According to r2SCAN, Co$_6$AgP$_4$ [P$\bar{6}$m2] has a nearest-neighbour Co–P distance of 2.19 Å and a nearest-neighbour Ag–P distance of 2.69 Å.

At the r2SCAN level, LaAuZn$_4$ [Cmcm] shows a mean atoms-in-molecules (AIM) basin volume for La of 22.1 Å³, a mean atoms-in-molecules (AIM) basin volume for Au of 23.8 Å³ and a mean atoms-in-molecules (AIM) basin volume for Zn of 17.3 Å³.

At the r2SCAN level, BaPdSn$_2$ [R$\bar{3}$m] shows an E$_f$ of -0.74 eV per atom.

At the HSE06 level, C$_{13}$H$_{23}$BN$_2$ [P2$_1$] shows a calculated band-gap energy of 5.22 eV.

According to r2SCAN+rVV10, (C$_4$H$_4$N$_2$)(C$_6$H$_2$O$_4$Cl$_2$) [P$\bar{1}$] has an electron density-of-states effective mass of 5.6 mₑ, a conduction band effective density of states N$_c$ at room temperature of 3.3e+20 cm^-3, an energy distance from the lowest conduction band to the next of 0.97 eV, an effective mass (holes) of 8.8 mₑ, a density of states effective mass of holes of 11 mₑ and a hole effective density of states (Nv) at room temperature of 8.9e+20 cm^-3.

At the r2SCAN level, Ta$_2$VMo [Fm$\bar{3}$m] shows an E$_f$ of -0.11 eV per atom.

According to r2SCAN, CoPtSi$_4$ [R$\bar{3}$m] has an E$_f$ of -0.43 eV per atom.

According to r2SCAN, Zr3C2N [C2/c] has a nearest-neighbour Zr–C distance of 2.33 Å and a nearest-neighbour Zr–N distance of 2.33 Å.

According to r2SCAN, Hf3NiRh2Ga3 [P-62m] has a principal component of the electric field gradient at the hafnium site of 12.3 ×10²¹ V/m², an EFG asymmetry (Hf) of 0.35, a magnitude of the Hf quadrupole coupling constant of 1000 MHz, a highest pure quadrupole resonance frequency of hafnium of 211 MHz, a principal component of the electric field gradient at the nickel site of 4.48 ×10²¹ V/m² and an EFG asymmetry (Ni) of 0.00.

According to r2SCAN, Hf6MnAl2 [P-62m] has an E$_f$ of -0.23 eV per atom.

At the r2SCAN+rVV10 level, RbC$_2$N$_2$I$_3$ [Pmmn] shows a ⟨q$_{Bader}$⟩(Rb) of 0.88 e, a ⟨q$_{Bader}$⟩(C) of 0.77 e, a ⟨q$_{Bader}$⟩(N) of -1.34 e and a ⟨q$_{Bader}$⟩(I) of 0.09 e.

According to r2SCAN, Ta5Ga3 [I4/mcm] has a reflectance at 450 nm of 51 %, a reflectance at 550 nm of 49 %, a reflectance at 633 nm of 52 % and a reflectance at 650 nm of 52 %.

At the r2SCAN level, CuMnPtS$_4$ [Imma] shows a mean atoms-in-molecules (AIM) basin volume for Cu of 13.9 Å³, a mean atoms-in-molecules (AIM) basin volume for Mn of 9.9 Å³, a mean atoms-in-molecules (AIM) basin volume for Pt of 15.7 Å³ and a mean atoms-in-molecules (AIM) basin volume for S of 20.9 Å³.

According to r2SCAN, Y$_2$IrAu [Fm$\bar{3}$m] has an E$_f$ of -0.88 eV per atom.

According to r2SCAN+U, Na2FeGeF6 [P1] has a mean atoms-in-molecules (AIM) basin volume for Na of 8.3 Å³, a mean atoms-in-molecules (AIM) basin volume for Fe of 10.1 Å³, a mean atoms-in-molecules (AIM) basin volume for Ge of 14.7 Å³ and a mean atoms-in-molecules (AIM) basin volume for F of 15.5 Å³.

At the r2SCAN+rVV10 level, the 237Np Mössbauer spectrum of Rb$_3$CrNp$_3$Se$_8$ [R$\bar{3}$m] shows a Np Mössbauer isomer shift with respect to NpAl$_2$ of 12 mm/s.

According to r2SCAN+rVV10, Rb$_2$KUS$_4$ [P2/m] has an occupied U 5f band center relative to the valence band maximum of -0.76 eV, a S 3p electron count per atom (filled states) of 4.8 and an occupied S 3p band center relative to the valence band maximum of -1.57 eV.

At the r2SCAN level, Hf3Ni3PdAs4 [Pm] shows a ⟨q$_{Bader}$⟩(Hf) of 1.67 e, a ⟨q$_{Bader}$⟩(Ni) of -0.18 e, a ⟨q$_{Bader}$⟩(Pd) of -0.51 e and a ⟨q$_{Bader}$⟩(As) of -0.99 e.

According to r2SCAN+rVV10 shifted to the HSE06 gap, RbH2SeI [Pmma] has a n(0) of 1.75, an electronic dielectric constant of 3.05, a refractive index at 589 nm of 1.79, a static electronic birefringence of 0.142, a 589 nm birefringence of 0.165 and an Abbe value of 22.

At the r2SCAN level, CrCoGe [Pnma] shows an electron density-of-states effective mass of 7.2 mₑ, a conduction band effective density of states N$_c$ at room temperature of 4.9e+20 cm^-3, a spacing of the two lowest conduction bands in the spin channel of the CBM of 0.00 eV, an effective mass (holes) of 1.6 mₑ, a density of states effective mass of holes of 1.9 mₑ and a hole effective density of states (Nv) at room temperature of 6.5e+19 cm^-3.

According to r2SCAN, Mn$_4$Ir$_7$Ge$_6$ [Im$\bar{3}$m] has a plasma frequency ω$_p$ of 2.61 eV, an RMS Fermi velocity of 3.57 ×10⁵ m/s, a ρ·λ of 27.6 ×10⁻¹⁶ Ω m² and a transport spin polarisation of 68 %.

At the r2SCAN level, Hf$_6$MnTe$_2$ [P$\bar{6}$2m] shows a net spin moment of 0.24 Bohr magnetons per atom.

At the r2SCAN level, MgNb2Pt9 [P4/mmm] shows a ⟨q$_{Bader}$⟩(Mg) of 1.65 e, a ⟨q$_{Bader}$⟩(Nb) of 1.74 e and a ⟨q$_{Bader}$⟩(Pt) of -0.57 e.

According to HSE06, Rb$_2$EuMgBi$_2$ [P$\bar{4}$m2] has a calculated band-gap energy of 1.00 eV.

According to r2SCAN, PdPtZn$_3$Sn$_2$ [P6$_3$/mmc] has an E$_f$ of -0.41 eV per atom.

At the r2SCAN level, Hf$_2$NbZn$_2$ [C2/m] shows a bare intraband plasma frequency ħω_p of 3.39 eV, a smallest principal Drude plasma energy ħω_p of 2.77 eV, a lowest-energy plasmon of 17.39 eV, a plasmonic figure of merit −ε′/ε″ at 633 nm of 0.05, a solar energy absorption of an opaque layer of 40 % and a luminous transmittance of a 10 nm thick film of 22 %.

According to r2SCAN+U, SrV$_4$O$_{10}$ [Cm] has a net magnetization of 0.12 T.

At the r2SCAN level, ScHfCu$_2$Sn$_2$ [P3m1] shows a bulk resistivity times mean free path along the axis where the product is largest of 25.7 ×10⁻¹⁶ Ω m².

At the r2SCAN level, V$_2$Pd$_5$Pt$_5$ [C2/m] shows a net spin moment of 0.00 Bohr magnetons per atom.

According to HSE06, Mn$_5$O$_8$ [R$\bar{3}$m] has a calculated band-gap energy of 1.12 eV.

At the r2SCAN+rVV10 level, Ca$_6$P$_3$O [Cmc2$_1$] shows a P 3p electron count per atom (filled states) of 4.9, a P 3p-band center vs. E$_F$ (occupied states) of -3.04 eV, an O 2p electron count per atom (filled states) of 5.4 and an O 2p-band center vs. E$_F$ (occupied states) of -4.95 eV.

According to r2SCAN+rVV10, AsTe$_2$ [Pnma] has a nearest-neighbour As–Te distance of 2.60 Å.